crystal	space group	method	result
Ba2Ag2Au15	R-3m	DFT (r2SCAN)	density of states at the Fermi level 0.20 per eV per atom
Bi3InSe6	Cmc2_1	r2SCAN+rVV10	energy above the convex hull 68 meV/atom; energy of cohesion 3.08 eV/atom; density 7.08 g/cc; heat of formation with spin-orbit effects included -0.344 eV/atom
Ra2CoB6O12	R-3	r2SCAN+U	Nv at 300 K 4.6e+20 cm⁻³; valence-band separation Ev1 − Ev2 within the VBM spin channel 0.03 eV; energy distance to the opposite-spin VBM 0.37 eV
Sc2Fe3Ru	P6_3/mmc	DFT (r2SCAN)	mean Bader atomic volume of scandium 11.0 Å^3; mean Bader atomic volume of iron 15.6 Å^3; mean Bader atomic volume of ruthenium 21.9 Å^3